Simulation summary

| Formula | Space group | Functional | Result |
|---|---|---|---|
| SrFe2F6 | C2/m | r2SCAN+U | average net Bader charge per Sr atom 1.75 e; average net Bader charge per Fe atom 1.59 e; average net Bader charge per F atom -0.82 e |
| Fe14CoGe | Cmmm | r²SCAN | average net Bader charge per Fe atom 0.05 e; average net Bader charge per Co atom -0.19 e; average net Bader charge per Ge atom -0.46 e |
| Tl2SrGeI6 | R3 | r2SCAN+rVV10 | average net Bader charge per Tl atom 0.62 e; average net Bader charge per Sr atom 1.53 e; average net Bader charge per Ge atom 0.82 e; average net Bader charge per I atom -0.60 e |
| LaNiAs | P-6m2 | r²SCAN | average net Bader charge per La atom 1.55 e; average net Bader charge per Ni atom -0.39 e; average net Bader charge per As atom -1.16 e |
| spinel CuFeRh4S8 | F-43m | r²SCAN | average net Bader charge per Cu atom 0.58 e; average net Bader charge per Fe atom 1.15 e; average net Bader charge per Rh atom 0.63 e; average net Bader charge per S atom -0.53 e |
| CaLaCuAg | F-43m | r²SCAN | average net Bader charge per Ca atom 1.31 e; average net Bader charge per La atom 1.26 e; average net Bader charge per Cu atom -1.22 e; average net Bader charge per Ag atom -1.35 e |
| rhenium(VI) chloride | R-3 | r2SCAN+rVV10 | average net Bader charge per Re atom 2.10 e; average net Bader charge per Cl atom -0.35 e |
| DyNi10Si2 | P4/nmm | r²SCAN | average net Bader charge per Dy atom 1.64 e; average net Bader charge per Ni atom -0.24 e; average net Bader charge per Si atom 0.37 e |
| Tl3Nd2DyS6 | C2/m | r2SCAN+rVV10 | average net Bader charge per Tl atom 0.61 e; average net Bader charge per Nd atom 1.94 e; average net Bader charge per Dy atom 1.95 e; average net Bader charge per S atom -1.28 e |
| CuInZrTe2S | Cmcm | r²SCAN | average net Bader charge per Cu atom 0.29 e; average net Bader charge per In atom 0.67 e; average net Bader charge per Zr atom 1.86 e; average net Bader charge per Te atom -0.84 e; average net Bader charge per S atom -1.14 e |
| Fe3Co4 | Cm | r²SCAN | average net Bader charge per Fe atom 0.17 e; average net Bader charge per Co atom -0.13 e |
| K2PuI4Br2 | C2/m | r2SCAN+U | average net Bader charge per K atom 0.88 e; average net Bader charge per Pu atom 1.94 e; average net Bader charge per I atom -0.60 e; average net Bader charge per Br atom -0.65 e |
| CH4FMgNa3O7P2 | P21/m | r2SCAN+rVV10 | average net Bader charge per F atom -0.90 e |
| CeRuB2 | Pnma | r²SCAN | average net Bader charge per Ce atom 1.42 e; average net Bader charge per Ru atom -0.32 e; average net Bader charge per B atom -0.55 e |
| Au8Sn3Bi3 | C2/m | r²SCAN | average net Bader charge per Au atom -0.52 e; average net Bader charge per Sn atom 0.74 e; average net Bader charge per Bi atom 0.65 e |
| LaNi8P2 | C2/m | r²SCAN | average net Bader charge per La atom 1.50 e; average net Bader charge per Ni atom -0.05 e; average net Bader charge per P atom -0.54 e |
| BaAg2BiS4 | I-42m | r2SCAN+rVV10 | average net Bader charge per Ag atom 0.45 e; average net Bader charge per Ba atom 1.50 e; average net Bader charge per Bi atom 1.28 e; average net Bader charge per S atom -0.92 e |
| MoNi14Cu | P4/mmm | r²SCAN | average net Bader charge per Mo atom 0.72 e; average net Bader charge per Ni atom -0.06 e; average net Bader charge per Cu atom 0.10 e |
| Ti3Mn2Ge3 | P63/mcm | r²SCAN | average net Bader charge per Ti atom 1.13 e; average net Bader charge per Mn atom 0.40 e; average net Bader charge per Ge atom -1.40 e |
| Y2RuPdAl4 | Amm2 | r²SCAN | average net Bader charge per Y atom 1.64 e; average net Bader charge per Ru atom -3.76 e; average net Bader charge per Pd atom -3.18 e; average net Bader charge per Al atom 0.91 e |
| Ca3YPd4 | P4/mmm | r²SCAN | average net Bader charge per Ca atom 1.34 e; average net Bader charge per Y atom 1.66 e; average net Bader charge per Pd atom -1.42 e |
| GaPSe2S2 | P222 | r2SCAN+rVV10 | average net Bader charge per Ga atom 1.22 e; average net Bader charge per P atom 0.97 e; average net Bader charge per Se atom -0.40 e; average net Bader charge per S atom -0.69 e |
| Rb2Pb2USe6 | C2/m | r2SCAN+rVV10 | average net Bader charge per Rb atom 0.81 e; average net Bader charge per Pb atom 0.97 e; average net Bader charge per U atom 1.99 e; average net Bader charge per Se atom -0.92 e |
| Pt4AgB | C2/c | r²SCAN | average net Bader charge per Pt atom -0.20 e; average net Bader charge per Ag atom 0.27 e; average net Bader charge per B atom 0.53 e |
| Rb2NaAl3F12 | P21/m | r²SCAN | average net Bader charge per Rb atom 0.93 e; average net Bader charge per Na atom 0.91 e; average net Bader charge per Al atom 2.64 e; average net Bader charge per F atom -0.89 e |
| Ca2SnS | R-3m | r2SCAN+rVV10 | average net Bader charge per Ca atom 1.43 e; average net Bader charge per Sn atom -1.31 e; average net Bader charge per S atom -1.55 e |
| DyBi2O4Br | P4/mmm | r²SCAN | average net Bader charge per Dy atom 2.25 e; average net Bader charge per Bi atom 1.87 e; average net Bader charge per O atom -1.31 e; average net Bader charge per Br atom -0.72 e |
| SrY2GeN4 | Cmcm | r²SCAN | average net Bader charge per Sr atom 1.51 e; average net Bader charge per Y atom 2.01 e; average net Bader charge per Ge atom 1.80 e; average net Bader charge per N atom -1.83 e |
| EuFe2Cl8 | P2/c | r2SCAN+U+rVV10 | average net Bader charge per Eu atom 1.76 e; average net Bader charge per Fe atom 1.59 e; average net Bader charge per Cl atom -0.62 e |
| silver aluminium oxide | I-42d | r²SCAN | average net Bader charge per Ag atom 0.61 e; average net Bader charge per Al atom 2.56 e; average net Bader charge per O atom -1.59 e |
| InSe3 | P1 | r2SCAN+rVV10 | average net Bader charge per In atom 1.12 e; average net Bader charge per Se atom -0.37 e |
| GdAlO3 perovskite | Pnma | r²SCAN | average net Bader charge per Gd atom 2.16 e; average net Bader charge per Al atom 2.59 e; average net Bader charge per O atom -1.58 e |